Simulation summary

## rhombohedral ZnInGaO4 (zinc indium gallium oxide) in R3m, No. 160, Sr_Zn, ordered model, neutral
HSE06 results
remark: its small supercell probably lowers the symmetry
on-site force constant of Sr (softest direction): 11.5 eV/Å²
on-site force constant of Sr (intermediate direction): 11.7 eV/Å²
on-site force constant of Sr (stiffest direction): 17.3 eV/Å²